Simulation summary

According to r2SCAN+rVV10, initially bare monoclinic HfO2(-111), after adsorbing 3.1 HBr per nm² (1.31 nm² cell) (remark: a rebuilt layer, which a real surface needn't reach) has a mean Bader charge before the modification (surface Hf bonded to 1 Br of the added atoms) of 2.69 e, a mean Bader charge after the modification (surface Hf bonded to 1 Br of the added atoms) of 2.67 e, a mean length of the intact back bonds to O before the modification (surface Hf bonded to 1 Br of the added atoms) of 2.133 Å and a mean length of the intact back bonds to O after the modification (surface Hf bonded to 1 Br of the added atoms) of 2.135 Å.